DFT results

Crystal, System, Method, Remark, Result
CH3C(O)CHC(CH2)O on Co/Si-terminated CoSi(100) with 15.4 preadsorbed Si atoms per nm², 1.17 nm² cell, rev-vdW-DF2, the surface itself rearranges; an adsorbed state may be short-lived, shortest bond from adsorbate C to surface Si 1.93 Å; shortest bond from adsorbate O to surface Si 1.70 Å; longest C-C bond length within the adsorbate 1.52 Å; longest C-O bond length within the adsorbate 1.42 Å
CH on O-precovered Ir(111) (7.8 O/nm²), 1.03 nm² cell, rev-vdW-DF2, this method missed its lab check on clean surfaces, formation energy (against CH4(g) and H2(g)) 1.41 eV; change in adsorption energy from the clean surface (positive if weaker) 1.00 eV
aqueous cleavage of the Ge-F bond of Ge(OH)3-F by H2O2 (keeping its O-O bond), "3 further explicit waters, etchant at 1 mol/L, associative path", ωB97M-V/SMD//B3LYP-D4, this method missed its lab check, gas-phase electronic part of the Gibbs energy barrier at 25 °C -29.7 kJ/mol; continuum solvation part of the Gibbs energy barrier at 25 °C 24.8 kJ/mol; zero-point part of the Gibbs energy barrier at 25 °C 1.4 kJ/mol; thermal enthalpy part of the Gibbs energy barrier at 25 °C -3.4 kJ/mol; entropic (-TΔS) part of the Gibbs energy barrier at 25 °C 58.6 kJ/mol
D88 Si3Zr5, r2SCAN structure, r2SCAN + SOC + Boltzmann transport with a constant mean free path, not checked against measurements, "transverse orbital magnetoresistance Δρ/ρ (averaged over three axes, with field times mean free path at 100 T nm) 1.7 %; transverse orbital magnetoresistance Δρ/ρ (averaged over three axes, with field times mean free path at 1000 T nm) 37 %; longitudinal orbital magnetoresistance Δρ/ρ (averaged over three axes, with field times mean free path at 100 T nm) 0.46 %; longitudinal orbital magnetoresistance Δρ/ρ (averaged over three axes, with field times mean free path at 1000 T nm) 8.6 %"